DFT results

Ca3Cu2Zn2P4 (P-3m1, No. 164)
functional: HSE06 with spin–orbit coupling
intrinsic electrical conductivity in the a direction divided by the relaxation time at 300 K: 1.6e-05 ×10¹⁸ per Ω m s
intrinsic c-axis conductivity per unit relaxation time (σc/τ) at T = 300 K: 3.7e-06 ×10¹⁸ per Ω m s

lead sesquioxide (Cmcm, No. 63)
functional: r2SCAN with spin–orbit coupling
remark: The undoped crystal's own electrons and holes change the coefficient by 10 μV/K or more up to 10¹⁸ per cm³ at 900 K, and the second set's often at heavier doping and lower temperature too. Those values hang on the gap, and on giving electrons and holes the same relaxation time. r2SCAN usually makes a gap too narrow. HSE06 gives these bands a gap of 1.86 eV
intrinsic electrical conductivity in the a direction divided by the relaxation time at 600 K: 3.8e-05 ×10¹⁸ per Ω m s
intrinsic electrical conductivity in the b direction divided by the relaxation time at 600 K: 4.3e-05 ×10¹⁸ per Ω m s

SbS (P-3m1)
functional: r2SCAN with spin–orbit coupling
remark: The undoped crystal's own electrons and holes change the coefficient by 10 μV/K or more up to 10²⁰ per cm³ at 300 K, up to 10²⁰ at 600 K and up to 10²⁰ at 900 K, and the second set's often at heavier doping and lower temperature too. Those values, of which some even have their sign reversed, hang on the gap, and on giving electrons and holes the same relaxation time. r2SCAN usually makes a gap too narrow. HSE06 gives these bands a gap of 0.05 eV
intrinsic c-axis conductivity per unit relaxation time (σc/τ) at T = 300 K: 0.15 ×10¹⁸ per Ω m s
intrinsic c-axis conductivity per unit relaxation time (σc/τ) at T = 600 K: 0.27 ×10¹⁸ per Ω m s
intrinsic c-axis conductivity per unit relaxation time (σc/τ) at T = 900 K: 0.48 ×10¹⁸ per Ω m s

AgPtAsS2 (Cmc21)
functional: HSE06 with spin–orbit coupling
relaxation-time-normalized electrical conductivity of the undoped crystal at 300 K: 2.7e-06 ×10¹⁸ per Ω m s

BaIn2O4 (P21/c)
functional: r2SCAN with spin–orbit coupling
intrinsic conductivity normalised by the scattering time τ along the axis of highest σ at 900 K: 0.00011 ×10¹⁸ per Ω m s
undoped electrical conductivity over relaxation time along the second principal axis at 900 K: 8.3e-05 ×10¹⁸ per Ω m s
undoped conductivity-to-relaxation-time ratio in the third most conductive principal direction at 900 K: 7.8e-05 ×10¹⁸ per Ω m s

Sr5Si2N6 (C2/c, No. 15)
functional: r2SCAN with spin–orbit coupling
relaxation-time-normalized electrical conductivity of the undoped crystal at 900 K: 6.8e-05 ×10¹⁸ per Ω m s

BaSn2O3 (C2/c, No. 15)
functional: r2SCAN with spin–orbit coupling
intrinsic conductivity normalised by the scattering time τ along the axis of highest σ at 600 K: 3e-05 ×10¹⁸ per Ω m s
undoped electrical conductivity over relaxation time along the second principal axis at 600 K: 2.8e-05 ×10¹⁸ per Ω m s
undoped conductivity-to-relaxation-time ratio in the third most conductive principal direction at 600 K: 2.1e-05 ×10¹⁸ per Ω m s

CuAl3As2Se2 (P-4m2)
functional: r2SCAN with spin–orbit coupling
remark: The undoped crystal's own electrons and holes change the coefficient by 10 μV/K or more up to 10¹⁸ per cm³ at 900 K, and the second set's often at heavier doping and lower temperature too. Those values hang on the gap, and on giving electrons and holes the same relaxation time. r2SCAN usually makes a gap too narrow. HSE06 gives these bands a gap of 1.97 eV
relaxation-time-normalized electrical conductivity of the undoped crystal at 600 K: 2.1e-05 ×10¹⁸ per Ω m s

ordered Sn0.8Ge0.2Te0.8Se0.2 (R3m, No. 160)
functional: r2SCAN with spin–orbit coupling
remark: The undoped crystal's own electrons and holes change the coefficient by 10 μV/K or more up to 10¹⁸ per cm³ at 300 K, up to 10¹⁹ at 600 K and up to 10²⁰ at 900 K, and the second set's often at heavier doping and lower temperature too. Those values, of which some even have their sign reversed, hang on the gap, and on giving electrons and holes the same relaxation time. r2SCAN usually makes a gap too narrow. HSE06 gives these bands a gap of 0.17 eV
intrinsic c-axis conductivity per unit relaxation time (σc/τ) at T = 300 K: 0.18 ×10¹⁸ per Ω m s
intrinsic c-axis conductivity per unit relaxation time (σc/τ) at T = 600 K: 1.1 ×10¹⁸ per Ω m s
intrinsic c-axis conductivity per unit relaxation time (σc/τ) at T = 900 K: 3.5 ×10¹⁸ per Ω m s

beta-potassium ditelluride
functional: r2SCAN with spin–orbit coupling
remark: The undoped crystal's own electrons and holes change the coefficient by 10 μV/K or more up to 10¹⁹ per cm³ at 900 K, and the second set's often at heavier doping and lower temperature too. Those values hang on the gap, and on giving electrons and holes the same relaxation time. r2SCAN usually makes a gap too narrow. HSE06 gives these bands a gap of 1.19 eV
intrinsic c-axis conductivity per unit relaxation time (σc/τ) at T = 900 K: 0.069 ×10¹⁸ per Ω m s

ThGa2 (P6/mmm)
functional: HSE06 with spin–orbit coupling
intrinsic electrical conductivity in the a direction divided by the relaxation time at 300 K: 150 ×10¹⁸ per Ω m s
intrinsic electrical conductivity in the a direction divided by the relaxation time at 600 K: 150 ×10¹⁸ per Ω m s
intrinsic electrical conductivity in the a direction divided by the relaxation time at 900 K: 150 ×10¹⁸ per Ω m s
intrinsic c-axis conductivity per unit relaxation time (σc/τ) at T = 300 K: 130 ×10¹⁸ per Ω m s
intrinsic c-axis conductivity per unit relaxation time (σc/τ) at T = 600 K: 120 ×10¹⁸ per Ω m s
intrinsic c-axis conductivity per unit relaxation time (σc/τ) at T = 900 K: 130 ×10¹⁸ per Ω m s

Bi3InO7 (C222_1, No. 20)
functional: r2SCAN with spin–orbit coupling
remark: The undoped crystal's own electrons and holes change the coefficient by 10 μV/K or more up to 10¹⁹ per cm³ at 300 K, up to 10²⁰ at 600 K and up to 10²¹ at 900 K, and the second set's often at heavier doping and lower temperature too. Those values hang on the gap, and on giving electrons and holes the same relaxation time. r2SCAN usually makes a gap too narrow. HSE06 gives these bands a gap of 0.39 eV
intrinsic c-axis conductivity per unit relaxation time (σc/τ) at T = 300 K: 0.087 ×10¹⁸ per Ω m s

BiAsSe3 (P2_1/m, No. 11)
functional: HSE06 with spin–orbit coupling
intrinsic conductivity normalised by the scattering time τ along the axis of highest σ at 300 K: 1.1e-05 ×10¹⁸ per Ω m s
undoped electrical conductivity over relaxation time along the second principal axis at 300 K: 3.7e-06 ×10¹⁸ per Ω m s
undoped conductivity-to-relaxation-time ratio in the third most conductive principal direction at 300 K: 1.8e-06 ×10¹⁸ per Ω m s

Sr5Te4S (I4/mmm)
functional: HSE06 with spin–orbit coupling
relaxation-time-normalized electrical conductivity of the undoped crystal at 900 K: 9e-06 ×10¹⁸ per Ω m s

half-Heusler ZrCoBi
functional: HSE06 with spin–orbit coupling
relaxation-time-normalized electrical conductivity of the undoped crystal at 600 K: 7.3e-05 ×10¹⁸ per Ω m s
relaxation-time-normalized electrical conductivity of the undoped crystal at 900 K: 0.0078 ×10¹⁸ per Ω m s

K3BAs2 (C2/c, No. 15)
functional: HSE06 with spin–orbit coupling
relaxation-time-normalized electrical conductivity of the undoped crystal at 900 K: 2.1e-05 ×10¹⁸ per Ω m s

K5AuP2 (P6_3/mmc, No. 194)
functional: r2SCAN with spin–orbit coupling
remark: The undoped crystal's own electrons and holes change the coefficient by 10 μV/K or more up to 10¹⁸ per cm³ at 600 K and up to 10¹⁹ at 900 K, and the second set's often at heavier doping and lower temperature too. Those values, of which some even have their sign reversed, hang on the gap, and on giving electrons and holes the same relaxation time. r2SCAN usually makes a gap too narrow. HSE06 gives these bands a gap of 1.23 eV
intrinsic electrical conductivity in the a direction divided by the relaxation time at 600 K: 0.0020 ×10¹⁸ per Ω m s
intrinsic electrical conductivity in the a direction divided by the relaxation time at 900 K: 0.054 ×10¹⁸ per Ω m s
intrinsic c-axis conductivity per unit relaxation time (σc/τ) at T = 600 K: 0.0032 ×10¹⁸ per Ω m s
intrinsic c-axis conductivity per unit relaxation time (σc/τ) at T = 900 K: 0.094 ×10¹⁸ per Ω m s

C8H5N4NaO4 (P-1, No. 2)
functional: r2SCAN with spin–orbit coupling
remark: The holes are so heavy that they may hop rather than move in bands, which the calculation assumes
undoped conductivity-to-relaxation-time ratio in the third most conductive principal direction at 900 K: 2.2e-06 ×10¹⁸ per Ω m s

K3As (P63/mmc)
functional: r2SCAN with spin–orbit coupling
remark: The undoped crystal's own electrons and holes change the coefficient by 10 μV/K or more up to 10¹⁹ per cm³ at 600 K and up to 10²⁰ at 900 K, and the second set's often at heavier doping and lower temperature too. Those values, of which some even have their sign reversed, hang on the gap, and on giving electrons and holes the same relaxation time. r2SCAN usually makes a gap too narrow. HSE06 gives these bands a gap of 0.71 eV; The holes are so heavy that they may hop rather than move in bands, which the calculation assumes
intrinsic electrical conductivity in the a direction divided by the relaxation time at 300 K: 0.00022 ×10¹⁸ per Ω m s
intrinsic c-axis conductivity per unit relaxation time (σc/τ) at T = 300 K: 0.00030 ×10¹⁸ per Ω m s

C2H6Ag2N12 (C2/c, No. 15)
functional: r2SCAN with spin–orbit coupling
remark: The undoped crystal's own electrons and holes change the coefficient by 10 μV/K or more up to 10¹⁸ per cm³ at 600 K and up to 10¹⁹ at 900 K, and the second set's often at heavier doping and lower temperature too. Those values hang on the gap, and on giving electrons and holes the same relaxation time. r2SCAN usually makes a gap too narrow. HSE06 gives these bands a gap of 1.70 eV
relaxation-time-normalized electrical conductivity of the undoped crystal at 600 K: 0.0044 ×10¹⁸ per Ω m s
relaxation-time-normalized electrical conductivity of the undoped crystal at 900 K: 0.075 ×10¹⁸ per Ω m s

BaSr2Sb2 (P-3m1, No. 164)
functional: r2SCAN with spin–orbit coupling
remark: The undoped crystal's own electrons and holes change the coefficient by 10 μV/K or more up to 10¹⁸ per cm³ at 900 K, and the second set's often at heavier doping and lower temperature too. Those values hang on the gap, and on giving electrons and holes the same relaxation time. r2SCAN usually makes a gap too narrow. HSE06 gives these bands a gap of 1.58 eV
intrinsic electrical conductivity in the a direction divided by the relaxation time at 600 K: 1.2e-05 ×10¹⁸ per Ω m s
intrinsic c-axis conductivity per unit relaxation time (σc/τ) at T = 600 K: 1.9e-05 ×10¹⁸ per Ω m s

Sb2TeSe2 (R-3m)
functional: r2SCAN with spin–orbit coupling
remark: The undoped crystal's own electrons and holes change the coefficient by 10 μV/K or more up to 10¹⁹ per cm³ at 600 K and up to 10²⁰ at 900 K, and the second set's often at heavier doping and lower temperature too. Those values, of which some even have their sign reversed, hang on the gap, and on giving electrons and holes the same relaxation time. r2SCAN usually makes a gap too narrow. HSE06 gives these bands a gap of 0.50 eV
intrinsic electrical conductivity in the a direction divided by the relaxation time at 600 K: 0.23 ×10¹⁸ per Ω m s
intrinsic electrical conductivity in the a direction divided by the relaxation time at 900 K: 1.6 ×10¹⁸ per Ω m s
intrinsic c-axis conductivity per unit relaxation time (σc/τ) at T = 300 K: 0.00040 ×10¹⁸ per Ω m s
intrinsic c-axis conductivity per unit relaxation time (σc/τ) at T = 600 K: 0.086 ×10¹⁸ per Ω m s
intrinsic c-axis conductivity per unit relaxation time (σc/τ) at T = 900 K: 0.71 ×10¹⁸ per Ω m s

ScSb3S6 (P21/m)
functional: HSE06 with spin–orbit coupling
intrinsic conductivity normalised by the scattering time τ along the axis of highest σ at 600 K: 1.4e-05 ×10¹⁸ per Ω m s
undoped electrical conductivity over relaxation time along the second principal axis at 600 K: 1.4e-05 ×10¹⁸ per Ω m s
undoped conductivity-to-relaxation-time ratio in the third most conductive principal direction at 600 K: 4.4e-06 ×10¹⁸ per Ω m s

Bi3InS6 (R3m)
functional: r2SCAN with spin–orbit coupling
remark: The undoped crystal's own electrons and holes change the coefficient by 10 μV/K or more up to 10¹⁸ per cm³ at 600 K and up to 10¹⁹ at 900 K, and the second set's often at heavier doping and lower temperature too. Those values, of which some even have their sign reversed, hang on the gap, and on giving electrons and holes the same relaxation time. r2SCAN usually makes a gap too narrow. HSE06 gives these bands a gap of 0.81 eV
intrinsic c-axis conductivity per unit relaxation time (σc/τ) at T = 300 K: 6.1e-06 ×10¹⁸ per Ω m s
intrinsic c-axis conductivity per unit relaxation time (σc/τ) at T = 600 K: 0.0031 ×10¹⁸ per Ω m s
intrinsic c-axis conductivity per unit relaxation time (σc/τ) at T = 900 K: 0.026 ×10¹⁸ per Ω m s